Simulation summary

| Formula | Space group | System | Theory | Electronic density of states near the Fermi level (within about 0.4 eV) [states/eV per atom] | Spin polarization ratio near the Fermi energy [%] |
|---|---|---|---|---|---|
| tetragonal Mn2FeNi | I-4m2, no. 119 | Co_{Mn} (site 1 of 2), 1 out of 16 | r2SCAN | 0.802 | -56.50 |